r2SCAN+rVV10 predicts that a RuAl(110)/ferroelectric orthorhombic HfO2(110) stack has a shortest nearest-neighbour distance across the interface of 2.00 Å and an interfacial dipole of 1.19 eV.
r2SCAN+rVV10 gives a Pd(100)/Lu2SiO5(11-1) stack a shortest nearest-neighbour distance across the interface of 2.07 Å and an interfacial dipole of 1.18 eV.